Computed values

Calculations on a sheet of MoS2 with r²SCAN yield a mean electron mass of 0.43 m_e.

Calculations on Zn2Ge2AsP3 [C2] (external pressure of 1.5 GPa) with PBE (remark: doubtful) yield a mean electron mass of 0.23 m_e.

With r²SCAN+rVV10, we obtain for InAl2BN4 [Cm] a mean electron mass of 0.33 m_e.

With PBE+D3(BJ), we obtain for MgSn5O6 [P4mm] (+0.75% (001) biaxial strain) a mean electron mass of 0.34 m_e.

Calculations on GeSi5N8 [Pm] (-1% (001) biaxial strain) with GFN1-xTB (tight binding) yield a mean electron mass of 0.84 m_e.

Calculations on WMo3S4Se4 [Pm] (+2% biaxial strain in the (001) plane) with rev-vdW-DF2 yield a mean electron mass of 0.64 m_e.

Calculations on Mg6ZnO7 [R-3m] with PBE yield a mean electron mass of 0.42 m_e.

Calculations on MoSeTe [P-6m2] with LDA (remark: doubtful: the gap is so narrow that the bands may be inverted) yield a mean electron mass of 0.64 m_e.

With PBEsol, we obtain for wurtzite AlN [P63mc] a mean electron mass of 0.30 m_e.

With r²SCAN, we obtain for InAl2Sb3 [P1] (+4.5% uniaxial strain along [001], other dimensions held) a mean electron mass of 0.06 m_e.

Calculations on paraelectric SbSI [Pnma] (+2.4% strain along [010], no Poisson relaxation) with LDA yield a mean electron mass of 0.30 m_e.

With LAK, we obtain for Pb2SnTiO6 [Pmm2] a mean electron mass of 0.80 m_e.

With LDA, we obtain for GeC3O8 [C2] (ε_[100] = +2%, uniaxial) a mean electron mass of 1.01 m_e.

Calculations on Ge5HfN8 [Pm] with PBEsol yield a mean electron mass of 0.25 m_e.

Calculations on Al3P2As [P3m1] with PBE yield a mean electron mass of 0.33 m_e.

With PBE+D3, we obtain for alpha-Ga4GeO8 (-2% (010) biaxial strain) a mean electron mass of 0.27 m_e.

With PBEsol, we obtain for GaFe3O6 [R3] (fixed InFe3O6 cell) (remark: doubtful) a mean electron mass of 2.88 m_e.

Calculations on GeBi3SbS7 [P3m1] (-1% (0001) biaxial strain) with WC yield a mean electron mass of 0.22 m_e.

Calculations on GaAlAsSb [P3m1] with PBE+D3(BJ) (remark: doubtful: the gap is so narrow that the bands may be inverted) yield a mean electron mass of 0.12 m_e.

Calculations on TiSi2O6 [C2/c] with r²SCAN (remark: doubtful) yield a mean electron mass of 7.84 m_e.

With revTPSS, we obtain for HfPtS4 [P2/m] a mean electron mass of 0.43 m_e.

Calculations on Ta2O5 [Cmmm] (+1.6% biaxial strain in the (001) plane) with LDA (remark: doubtful) yield a mean electron mass of 0.39 m_e.

With GFN1-xTB (tight binding), we obtain for SnSi5Ge6 [P-4m2] (remark: doubtful: the gap is so narrow that the bands may be inverted) a mean electron mass of 0.35 m_e.

With GFN1-xTB (tight binding), we obtain for SiC [P-6m2] (+2.4% biaxial strain in the (0001) plane) (remark: doubtful) a mean electron mass of 0.37 m_e. As measured, unstrained SiC (phase not stated) has an electron mass of 0.6 m_e.